Computed values

crystal  space group  method  remark  ΔE<sub>mix</sub> vs. Fm-3m MgSe and Fm-3m ZnSe [meV/atom]
ordered Mg<sub>0.25</sub>Zn<sub>0.75</sub>Se  #221  PET-OMat-S (machine-learned potential)  doubtful: the cell and its end members may not have kept one structure  6.558
ordered Mg<sub>0.5</sub>Zn<sub>0.5</sub>Se  #123  optB88-vdW  -  14.09